Computed values

According to DD-r2SCANH with spin-orbit coupling, BiBO3 in P21/c has a minimum direct energy gap less the fundamental gap with the dielectric-dependent hybrid DD-r²SCANH of 0.21 eV.
At the DD-r2SCANH with spin-orbit coupling level, Cd2In2Te5 in C2 shows a minimum direct energy gap less the fundamental gap with the dielectric-dependent hybrid DD-r²SCANH of 0.00 eV.
According to DD-r2SCANH, CaMgAlPN4 in P31 has a minimum direct energy gap less the fundamental gap with the dielectric-dependent hybrid DD-r²SCANH of 0.20 eV.
At the DD-r2SCANH with spin-orbit coupling level, Ag2PbO2 in C2/c shows a minimum direct energy gap less the fundamental gap with the dielectric-dependent hybrid DD-r²SCANH of 0.37 eV.
According to DD-r2SCANH with spin-orbit coupling, Tl4CdO3 in R-3m has a minimum direct energy gap less the fundamental gap with the dielectric-dependent hybrid DD-r²SCANH of 0.08 eV.
At the DD-r2SCANH with spin-orbit coupling level, Li2HgCl4 in Cmmm shows a minimum direct energy gap less the fundamental gap with the dielectric-dependent hybrid DD-r²SCANH of 0.08 eV.
At the DD-r2SCANH with spin-orbit coupling level, KAcO2 in R-3m shows a minimum direct energy gap less the fundamental gap with the dielectric-dependent hybrid DD-r²SCANH of 0.51 eV.
According to DD-r2SCANH with spin-orbit coupling, GeSeS in P21/c has a minimum direct energy gap less the fundamental gap with the dielectric-dependent hybrid DD-r²SCANH of 0.33 eV.
According to DD-r2SCANH with spin-orbit coupling, MgMo2O7 in P21/c has a minimum direct energy gap less the fundamental gap with the dielectric-dependent hybrid DD-r²SCANH of 0.00 eV.
At the DD-r2SCANH with spin-orbit coupling level, beta′-MoO3 in P21/c shows a minimum direct energy gap less the fundamental gap with the dielectric-dependent hybrid DD-r²SCANH of 0.00 eV.
According to DD-r2SCANH with spin-orbit coupling, ZnInGeN3 in P21 has a minimum direct energy gap less the fundamental gap with the dielectric-dependent hybrid DD-r²SCANH of 0.00 eV.
At the DD-r2SCANH with spin-orbit coupling level, CdZnIn4Se4S4 in Pm shows a minimum direct energy gap less the fundamental gap with the dielectric-dependent hybrid DD-r²SCANH of 0.00 eV.